Compound	Space group	Theory	Remark	Theoretical bandgap energy [eV]	observed
Ba3La2Si3O12	Ia-3d	HSE06	-	3.86	-
orthorhombic CsCd₂F₅·2H₂O	Immm, no. 71	HSE06	-	5.46	-
trigonal Ta₅In₅Ba₈O₂₇	P-3m1, no. 164	r²SCAN	-	2.16	-
triclinic VAg₂Cs₄AsTe₈	P-1, no. 2	HSE06	-	1.00	-
tetragonal Sn₉Ca₄Te₁₃	I4/m, no. 87	r²SCAN	-	0.88	-
hexagonal In₂AgRbO₄	P6₃/mmc, no. 194	HSE06	-	2.18	-
monoclinic GdSb₁₇As₆S₃₆	Pm, no. 6	r²SCAN+rVV10	-	0.97	-
orthorhombic Cr₂AgF₇	Pnma, no. 62	HSE06	-	4.23	-
monoclinic Al₃CoO₆	Cm, no. 8	HSE06	-	4.22	-
Li2MgAl2S5	P21	GW (G0W0 from r²SCAN)	-	5.93	-
orthorhombic Ni₃Zr₂Si₄	Cmce, no. 64	r²SCAN	-	0.00	-
Cu4Al4TeS7	Pm	SCAN	-	0.72	-
tetragonal Cd₃Hg₂SeS₄	I-4m2, no. 119	G0W0 with spin-orbit coupling	-	1.04	-
monoclinic In₂ZnS₄	P2₁/m, no. 11	HSE06	-	2.49	In2ZnS4 (phase not stated): band gap = 2.6 eV (single crystal, photoelectric measurements)
monoclinic SnZrO₄	P2/c, no. 13	HSE06	-	5.25	-
Zn3(BO3)2	P-1	evGW0	-	6.29	-
trigonal Al₂CuLa₃O₉	P-3c1, no. 165	HSE06	-	2.42	-
orthorhombic Al₂ZnSiN₄	Pmn2₁, no. 31	HSE06	-	5.21	-
GaSbSe	Pbam	HSE06	-	1.69	-
hexagonal TaSn₃Ti₂Se₃S₃	P6₃, no. 173	HSE06	-	0.00	-
monoclinic Tm₂GeO₅	C2/c, no. 15	HSE06	4f levels left out	5.75	-
tetragonal Sn₂Al₃Rh₂Ru₂	I4/mmm, no. 139	r²SCAN	-	0.00	-
tetragonal HfPSe	P4/nmm, no. 129	r²SCAN	-	0.00	-
GdAl31O48	P1	HSE06	-	7.09	-